First-principles data

Ag1 Al2 As2 Ga1 Te2 (P-4m2), carriers: electrons
functional: PBEsol, with the gap widened to HSE06's
high-frequency dielectric constant with the band gap corrected to the HSE06 value: 8.6
total (electronic + ionic) dielectric constant with the gap shifted to that of HSE06: 10.6

Al1 Cd1 Cu1 S3 (Cm)
functional: PBEsol, with the gap widened to HSE06's
high-frequency dielectric constant with the band gap corrected to the HSE06 value: 5.8
total (electronic + ionic) dielectric constant with the gap shifted to that of HSE06: 8.7

Cd1 Li1 Se3 Tl1 (Cm)
functional: PBEsol, with the gap widened to HSE06's
high-frequency dielectric constant with the band gap corrected to the HSE06 value: 6.9
total (electronic + ionic) dielectric constant with the gap shifted to that of HSE06: 11.5

Be1 Te2 Zn1 (I-42d), carriers: electrons
functional: PBEsol, with the gap widened to HSE06's
high-frequency dielectric constant with the band gap corrected to the HSE06 value: 7.3
total (electronic + ionic) dielectric constant with the gap shifted to that of HSE06: 9.3

Ag2 Cs2 Hf1 S4 (C222)
functional: PBEsol, with the gap widened to HSE06's
high-frequency dielectric constant with the band gap corrected to the HSE06 value: 4.2
total (electronic + ionic) dielectric constant with the gap shifted to that of HSE06: 9.3

Be2 Te3 Zn1 (Cc)
functional: PBEsol, with the gap widened to HSE06's
high-frequency dielectric constant with the band gap corrected to the HSE06 value: 7.1
total (electronic + ionic) dielectric constant with the gap shifted to that of HSE06: 8.7

ordered ZnGe0.5Si0.5As2 (I-4), carriers: electrons
functional: PBEsol, with the gap widened to HSE06's
high-frequency dielectric constant with the band gap corrected to the HSE06 value: 11.7
total (electronic + ionic) dielectric constant with the gap shifted to that of HSE06: 13.3

Al3 B4 Er1 O12 (R32)
functional: PBEsol, with the gap widened to HSE06's
remark: 4f levels left out
high-frequency dielectric constant with the band gap corrected to the HSE06 value: 3.0
total (electronic + ionic) dielectric constant with the gap shifted to that of HSE06: 10.4

K1 Mg1 P1 (P4/nmm)
functional: PBEsol, with the gap widened to HSE06's
high-frequency dielectric constant with the band gap corrected to the HSE06 value: 5.4
total (electronic + ionic) dielectric constant with the gap shifted to that of HSE06: 11.0

Ca1 O3 Pt1 (Cmcm)
functional: PBEsol, with the gap widened to HSE06's
high-frequency dielectric constant with the band gap corrected to the HSE06 value: 5.5
total (electronic + ionic) dielectric constant with the gap shifted to that of HSE06: 11.9

ZnAl2GeN4 (I-42m)
functional: PBEsol, with the gap widened to HSE06's
high-frequency dielectric constant with the band gap corrected to the HSE06 value: 4.6
total (electronic + ionic) dielectric constant with the gap shifted to that of HSE06: 8.6

AlSe (P63/mmc)
functional: PBEsol, with the gap widened to HSE06's
high-frequency dielectric constant with the band gap corrected to the HSE06 value: 6.1
total (electronic + ionic) dielectric constant with the gap shifted to that of HSE06: 7.8